Task: estimate the PET-OMat-S (machine-learned potential) result for CoGe3Si3W2 (I4mm).
Answer: wavenumber of the lowest-lying optical phonon at the Brillouin zone centre (negative if imaginary) 59.60 1/cm

Task: estimate the PET-MAD-S 1.6 (machine-learned potential) result for Ge2NbSi2Zr3 (Pm) (remark: without LO-TO splitting).
Answer: highest phonon wavenumber at q = 0 (without LO–TO splitting) 349 1/cm

Q: What does optB88-vdW give for AgAlCu2 (R-3m)?
A: The formation energy is -0.08 eV per atom.

Task: estimate the DFT-LDA result for Ge3SSe3Sn (Pm) (+2.4% uniaxial strain along [010]).
Answer: theoretical smallest direct gap 0.591 eV

Q: What does DFT (PBE) give for Co6NbTi (P4/mmm)?
A: The net magnetization is 0.53 μ_B/atom.

Q: What does DFT-LDA give for SrTaNb2O6 (Amm2)?
A: The formation energy is -2.72 eV per atom.

Q: What does HSE06@PBE give for O8Si3Te (C2)?
A: The theoretical bandgap energy is 5.31 eV.

Q: What does r2SCAN meta-GGA give for As3Ca2In3 (P4mm) (+0.5% uniaxial strain along [110])?
A: The theoretical bandgap energy is 0.00 eV.